Calculated properties

PBEsol on HSE06 geometries predicts that an Os_Zr center in monoclinic ZrO₂ (P2₁/c) (charge 0, spin 1, about C1 symmetry, nucleus: O with 1 Os at 1.92 Å and 2 Zr at 2.08 to 2.22 Å, 1.92 Å from the atom with the most spin) has an isotropic hyperfine interaction with the oxygen-17 nucleus of -2.82 MHz, an anisotropic part b of the ¹⁷O hyperfine interaction (A∥ = a_iso + 2b) of 6.39 MHz, an eQV_zz/h at the ¹⁷O nucleus of -3.13 MHz and a ∫(ρ↑ − ρ↓) dV over the atom's Voronoi cell of 0.174 electrons.

HSE06 predicts that the (W_Hf + Hᵢ) complex in monoclinic HfO₂ (P2₁/c) (charge +1, spin 1, about C1 symmetry, nucleus: O with 1 W at 2.01 Å and 2 Hf at 2.07 to 2.16 Å, 2.01 Å from the atom with the most spin) has an isotropic hyperfine interaction with the oxygen-17 nucleus of -0.53 MHz, an anisotropic part b of the ¹⁷O hyperfine interaction (A∥ = a_iso + 2b) of -2.86 MHz, an eQV_zz/h at the ¹⁷O nucleus of -2.35 MHz, an asymmetry of the EFG tensor of 0.65, a ∫(ρ↑ − ρ↓) dV over the atom's Voronoi cell of 0.069 electrons and a PAW-sphere p spin population of the atom of 0.021 electrons.

HSE06 predicts that an Ag_Al center in corundum (Al₂O₃) (charge +1, spin 1/2, about C1 symmetry, nucleus: O with 3 Al at 1.87 to 1.99 Å and 1 Ag at 1.97 Å, 1.97 Å from the atom with the most spin, mean of 2 alike) has an isotropic hyperfine interaction with the oxygen-17 nucleus of -15.2 MHz, an anisotropic part b of the ¹⁷O hyperfine interaction (A∥ = a_iso + 2b) of -8.63 MHz, an eQV_zz/h at the ¹⁷O nucleus of -6.99 MHz, an asymmetry of the EFG tensor of 0.45, a ∫(ρ↑ − ρ↓) dV over the atom's Voronoi cell of 0.044 electrons and an atomic s spin population ρs (PAW sphere) of 0.002 electrons.

PBEsol on HSE06 geometries gives the (Ga_Si + Ge_Si) complex in quartz (SiO₂) (P3₂21) (charge +1, spin 1, about C1 symmetry, nucleus: O with 1 Si at 1.61 Å and 1 Ga at 1.74 Å, 2.82 Å from the atom with the most spin) (remark: not a gapped ground state in this method) an isotropic hyperfine interaction with the oxygen-17 nucleus of -2.79 MHz, an anisotropic part b of the ¹⁷O hyperfine interaction (A∥ = a_iso + 2b) of 6.52 MHz, an eQV_zz/h at the ¹⁷O nucleus of -4.43 MHz and a ∫(ρ↑ − ρ↓) dV over the atom's Voronoi cell of 0.163 electrons.

PBEsol on HSE06 geometries gives the (Sr_Hf + Sr_Hf) complex in ordered Hf₀.₅Zr₀.₅O₂ (Pc) (polar orthorhombic phase, Hf and Zr in alternate (001) planes, charge -1, spin 1/2, about C1 symmetry, nucleus: O with 1 O at 2.06 Å, 1 Hf at 2.11 Å, 1 Zr at 2.11 Å and 1 Sr at 2.28 Å, with the most spin) (remark: this charge is never the stable one) an isotropic hyperfine interaction with the oxygen-17 nucleus of -42.9 MHz, an anisotropic part b of the ¹⁷O hyperfine interaction (A∥ = a_iso + 2b) of -77.9 MHz, an eQV_zz/h at the ¹⁷O nucleus of -7.16 MHz and a ∫(ρ↑ − ρ↓) dV over the atom's Voronoi cell of 0.492 electrons.

r2SCAN on HSE06 geometries predicts that an Ir_In center in bixbyite In₂O₃ (Ia3̄) (charge +3, spin 3/2, on the In site with 6 O at a mean 2.18 Å, about S6 symmetry, nucleus: O with 4 In at 2.09 to 2.29 Å, 4.02 Å from the atom with the most spin, mean of 6 alike) (remark: in a test radical the isotropic part was over 25% off the all-electron value) has an isotropic hyperfine interaction with the oxygen-17 nucleus of -3.48 MHz and an anisotropic part b of the ¹⁷O hyperfine interaction (A∥ = a_iso + 2b) of -1.36 MHz.

PBEsol on HSE06 geometries predicts that N on O's site next to interstitial H in alpha-quartz GeO2 (P3121) (charge +1, spin 1/2, about C1 symmetry, nucleus: O with 2 Ge at 1.73 to 1.75 Å, 2.73 Å from the atom with the most spin) has an isotropic hyperfine interaction with the oxygen-17 nucleus of -6.33 MHz, an anisotropic part b of the ¹⁷O hyperfine interaction (A∥ = a_iso + 2b) of -8.96 MHz, an eQV_zz/h at the ¹⁷O nucleus of -6.89 MHz and a ∫(ρ↑ − ρ↓) dV over the atom's Voronoi cell of 0.054 electrons.

DD-PBE0 on HSE06 geometries gives Mn on Hf's site in HfSiO4 (I41/amd) (charge +1, spin 2, about Cs symmetry, nucleus: O with 1 Si at 1.64 Å, 1 Mn at 1.89 Å and 1 Hf at 2.19 Å, 1.89 Å from the atom with the most spin, mean of 2 alike) (remark: the ground state is unsure) an isotropic hyperfine interaction with the oxygen-17 nucleus of 1.52 MHz, an anisotropic part b of the ¹⁷O hyperfine interaction (A∥ = a_iso + 2b) of 4.36 MHz and a ∫(ρ↑ − ρ↓) dV over the atom's Voronoi cell of -0.069 electrons.

r2SCAN on HSE06 geometries predicts that Ir on Ti's site in rutile TiO2 (P42/mnm) (charge +2, spin 3/2, about D2h symmetry, nucleus: O with 3 Ti at 1.93 to 2.00 Å, 3.5 Å from the atom with the most spin, mean of 4 alike) (remark: in a test radical the isotropic part was over 25% off the all-electron value) has an isotropic hyperfine interaction with the oxygen-17 nucleus of -0.44 MHz and an anisotropic part b of the ¹⁷O hyperfine interaction (A∥ = a_iso + 2b) of -0.65 MHz.

r2SCAN on HSE06 geometries gives the (Ta_Sn + Zn_Sn) complex in rutile SnO₂ (charge +1, spin 1, about C1 symmetry, nucleus: O with 2 Sn at 2.15 to 2.16 Å and 1 Zn at 2.31 Å, with the most spin) (remark: in a test radical the isotropic part was over 25% off the all-electron value) an isotropic hyperfine interaction with the oxygen-17 nucleus of -49.3 MHz and an anisotropic part b of the ¹⁷O hyperfine interaction (A∥ = a_iso + 2b) of -61.7 MHz.